We ran r2SCAN on ZrWRe (No. 74) and found that its heat of formation is -0.29 eV per atom.

When Ca2TmSbO6 (No. 148) is calculated with HSE06, the heat of formation is -2.77 eV per atom.

We ran r2SCAN on Rb5Sb2As2 (No. 12) and found that its heat of formation is -0.56 eV per atom.

We ran r²SCAN+rVV10 on La4SnTe3 (No. 139) and found that its heat of formation is -1.67 eV per atom.